Q: What does HSE06 give for Al on Ge's site next to S on Ge's site in diamond-cubic Ge (Fd-3m) (net spin 0 μB at charge +1 and 1 μB at charge 0) (remark: depends on the cell's size; such values missed their lab check)?
A: The relaxation energy in charge state +1, from the equilibrium geometry of charge state 0 is 0.04 eV, the Huang–Rhys factor on the q = +1 potential energy surface, starting from the q = 0 structure is 3.1, the effective vibrational energy ħΩ of the charge +1 state along the +1/0 configuration coordinate is 14 meV, the relaxation energy in charge state 0, from the equilibrium geometry of charge state +1 is 0.04 eV, the Huang–Rhys factor on the q = 0 potential energy surface, starting from the q = +1 structure is 2.7 and the effective vibrational energy ħΩ of the charge 0 state along the +1/0 configuration coordinate is 13 meV.